When one NH3 molecule in fluorosilicate glass (SiOF) with 7% F (modelled as Si36F8O68) (at one cell's bottleneck, in a ring of 8 Si and 8 O atoms, centred 2.28 Å from the nearest atom of the undisturbed glass, closest contact H to O 2.07 Å) is calculated with r²SCAN+rVV10 (remark: not checked against measurements; the glass is a bond-switching model), the gas permeation barrier, taken as the maximum insertion energy along the easiest path through the glass with respect to the free gas is 0.09 eV, the diffusion energy barrier ΔE_diff (top of the easiest pathway through the glass, with the lowest-energy site as zero) is 0.72 eV and the change in the permeation barrier due to zero-point motion is 0.09 eV.
When a full inhibitor layer of butylsilane (bound by SiH3(nBu) → SiC4H10* + H2) on clean (0001) facet of Ru (1.57 nm² cell, 6.3 molecules per nm²) is calculated with r²SCAN+rVV10 (remark: some protons have moved), the mean Si-Ru bond length to the surface is 2.36 Å, the mean Bader charge summed over the atoms of a molecule's largest adsorbed fragment is 0.81 e and the change in the cell's dipole moment from the uninhibited surface (positive if its positive end points outward) is 1.69 e Å.